Within PBEsol on HSE06 geometries, Cu_i in low quartz (silicon dioxide) (charge 0, spin 1/2, about C2 symmetry, nucleus: Cu with 2 O at 2.15 to 2.16 Å and 1 Si at 2.33 Å, part of the defect and with the most spin) (remark: transition-metal guests' couplings missed their lab check; this charge is never the stable one; much of the isotropic part may be the PAW potential's error; the orbital term is left out, and may be large) is found to have an isotropic ⁶³Cu hyperfine coupling a of 4013 MHz.